Calculated properties

[r²SCAN] Ba3SrCa2S6 in Cm: orientationally averaged electronic relative permittivity εr,∞ = 4.494, zero-frequency electronic refractive index (directional average) = 2.120
[GGA-PBEsol] SbAsN6 in R3, +0.5% strain applied along the [11-20] axis (remark: doubtful): orientationally averaged electronic relative permittivity εr,∞ = 10.63, zero-frequency electronic refractive index (directional average) = 3.260
[r²SCAN] GaAlMg2As2O2 in Pc: orientationally averaged electronic relative permittivity εr,∞ = 6.829, zero-frequency electronic refractive index (directional average) = 2.613
[GGA-PBEsol] Cs2SICl3Br2 in Fmm2: orientationally averaged electronic relative permittivity εr,∞ = 4.548, zero-frequency electronic refractive index (directional average) = 2.132
[r²SCAN] KCP in Cc: orientationally averaged electronic relative permittivity εr,∞ = 2.697, zero-frequency electronic refractive index (directional average) = 1.642
[GGA-PBEsol] InRb3P2 in Ibam (remark: doubtful): orientationally averaged electronic relative permittivity εr,∞ = 7.006, zero-frequency electronic refractive index (directional average) = 2.647
[GGA-PBEsol] Rb2GeCl2Br4 in C2/m (remark: doubtful): orientationally averaged electronic relative permittivity εr,∞ = 3.538, zero-frequency electronic refractive index (directional average) = 1.881
[r2SCAN+D4] Sb2O2Se in P21/m: orientationally averaged electronic relative permittivity εr,∞ = 5.699, zero-frequency electronic refractive index (directional average) = 2.387
[GGA-PBEsol] TiAg4Te4 in I-42m, biaxially strained by -1.5% in the (110) plane (remark: doubtful): orientationally averaged electronic relative permittivity εr,∞ = 11.29, zero-frequency electronic refractive index (directional average) = 3.360
[r²SCAN] Cd5PbS6 in R3: orientationally averaged electronic relative permittivity εr,∞ = 5.661, zero-frequency electronic refractive index (directional average) = 2.379
[SOGGA11] Hf3TiRh4As4 in P-43m (remark: doubtful): orientationally averaged electronic relative permittivity εr,∞ = 17.64, zero-frequency electronic refractive index (directional average) = 4.200
[GGA-PBEsol] Y4Te3Se2S2 in C2: orientationally averaged electronic relative permittivity εr,∞ = 9.157, zero-frequency electronic refractive index (directional average) = 3.026
[GGA-PBEsol] cubic antiperovskite Mg3NSb (remark: doubtful): orientationally averaged electronic relative permittivity εr,∞ = 15.34, zero-frequency electronic refractive index (directional average) = 3.917
[GGA-PBEsol] TlK2PBr6 in R-3 (remark: doubtful): orientationally averaged electronic relative permittivity εr,∞ = 5.485, zero-frequency electronic refractive index (directional average) = 2.342
[GGA-PBEsol] Ca2NaKCl2Br4 in Amm2: orientationally averaged electronic relative permittivity εr,∞ = 3.100, zero-frequency electronic refractive index (directional average) = 1.761
[GGA-PBEsol] ZrSiC2 in P63mc (remark: doubtful): orientationally averaged electronic relative permittivity εr,∞ = 15.70, zero-frequency electronic refractive index (directional average) = 3.962
[r2SCAN+D4] Mg2BeHgZn2Te6 in C2: orientationally averaged electronic relative permittivity εr,∞ = 7.237, zero-frequency electronic refractive index (directional average) = 2.690
[GGA-PBEsol] HfSi2Ge3N8 in C2/m (remark: doubtful): orientationally averaged electronic relative permittivity εr,∞ = 7.263, zero-frequency electronic refractive index (directional average) = 2.695
[GGA-PBEsol] YLaLiNaTe4 in P2/m (remark: doubtful): orientationally averaged electronic relative permittivity εr,∞ = 8.219, zero-frequency electronic refractive index (directional average) = 2.867
[GGA-PBEsol] Ca4AlGa3O10 in Fmm2: orientationally averaged electronic relative permittivity εr,∞ = 3.809, zero-frequency electronic refractive index (directional average) = 1.952
[r²SCAN] Pb5Sn3O12 in P1, +1% biaxial (001) strain at constant perpendicular cell length (remark: doubtful): orientationally averaged electronic relative permittivity εr,∞ = 6.254, zero-frequency electronic refractive index (directional average) = 2.501
[r²SCAN] ScAl4Sb4P in I-4: orientationally averaged electronic relative permittivity εr,∞ = 10.08, zero-frequency electronic refractive index (directional average) = 3.175
[HLE16] LiCu2VSeS3 in Cm (remark: doubtful): orientationally averaged electronic relative permittivity εr,∞ = 4.428, zero-frequency electronic refractive index (directional average) = 2.104
[GGA-PBEsol] MgCd2STe2 in I-4m2 (remark: doubtful): orientationally averaged electronic relative permittivity εr,∞ = 6.908, mean phonon thermal conductivity κph at a temperature of 300 K = 4.394 W m-1 K-1, κL perpendicular to c at room temperature = 4.989 W m-1 K-1, isotopically pure lattice thermal conductivity κ_pure at room temperature, averaged over x, y and z = 4.479 W m-1 K-1, zero-frequency electronic refractive index (directional average) = 2.628